Task: estimate the r2SCAN result for RuCrCaP2 (I-4m2, no. 119).
Answer: on-site magnetic moment m_Cr 2.48 μ_B and on-site magnetic moment m_P -0.07 μ_B

Task: estimate the r2SCAN+rVV10 result for GeI2O6F2 (P2_1, no. 4).
Answer: n(Ge 4s) per atom summed over filled states 0.6, centre of gravity of the occupied Ge 4s states with respect to the top of the valence band -8.13 eV, n(Ge 4p) per atom summed over filled states 0.9, centre of gravity of the occupied Ge 4p states with respect to the top of the valence band -5.15 eV, n(I 5p) per atom summed over filled states 2.2 and centre of gravity of the occupied I 5p states with respect to the top of the valence band -4.84 eV

Task: estimate the r2SCAN result for Na4LiOsO6 (C2/m).
Answer: E_above_hull 7 meV/atom, cohesion energy 4.25 eV/atom, ρ 4.72 g/cc and spin-orbit-corrected formation energy per atom -1.662 eV/atom

Task: estimate the r2SCAN result for PdPt6In (P4/mmm).
Answer: mean atomic volume 15.7 Å³/atom